Crystal; Case; Functional; Shortest Li–As separation, defect charge +1 [angstrom]
zincblende AlAs; Li interstitial defect; DD-RSH-CAM; 2.46